{"compound": "a-Zr0.7Ti0.3O2/GaN", "method": "DFT (r2SCAN)", "remark": "a learned potential made the glass", "volumetric mass density of the gate dielectric [g/cm3]": 4.862, "high-frequency dielectric constant of the insulator": 4.776}